Simulation summary

We ran r2SCAN on germanium impurity at the (10-13)[1-210] symmetric tilt boundary in hexagonal close-packed ruthenium (solute on the Ru site 3.6 Å away from the interface plane, boundary area of 0.67 nm² per solute atom) (remark: this method missed its lab check) and found that its segregation energy relative to a substitutional site in bulk Ru (negative = favorable segregation) is -0.01 eV.